At the r²SCAN level, ordered Ge0.5Si3.5C [R3m, No. 160] (-1.5% biaxial strain parallel to (11-20), zero out-of-plane strain) shows a theoretical energy gap of 0.00 eV. At the MS-PBEl level, Ta3VC2P2 [P-3m1] (remark: doubtful: it includes the strain energy of another functional's geometry) shows a formation energy from the elements of -0.70 eV per atom. According to r²SCAN+rVV10, C6H18SSi2 [C2/c, No. 15] (at 8 GPa) has an effective mass of electrons of 0.57 m_e. At the GGA-PBEsol level, ScAuHg [P4/mmm, No. 123] (remark: without LO-TO splitting) shows a highest Γ-point phonon frequency of 234 cm^-1. According to r²SCAN, BaLaNS [Pca2_1, No. 29] has a theoretical energy gap of 1.55 eV. At the r²SCAN level, La2Ag3Sn6 [I4mm, No. 107] shows a volume of 26.0 Å3/atom. At the GGA-PBEsol level, PbCdSn2Se4 [Cccm, No. 66] shows a formation energy from the elements of -0.46 eV per atom. According to r²SCAN, C15 HfW2 [Fd-3m] has a lowest zone-centre optic mode frequency (negative when imaginary) of 133.6 cm^-1. According to GGA-PBEsol, WCrPd6 [Pmm2, No. 25] has a volume of 14.4 Å3/atom. According to SevenNet-l3i5+D3(BJ) (machine-learned potential), Cu4ZnHgGe2S2Se6 [Cm] (+3% biaxial strain in the (001) plane) has a strain energy per atom of 11.08 meV atom⁻¹ and a mean in-plane stress σ_∥ (positive = tensile) of 2.723 GPa. At the GGA-PBEsol level, ordered ZnS0.5Se0.5 [P-4m2, No. 115] (remark: without LO-TO splitting) shows a highest Γ-point phonon frequency of 286 cm^-1. At the GGA-PBEsol level, Au2HgSiSe3Te [Cm, No. 8] shows a volume of 25.2 Å3/atom.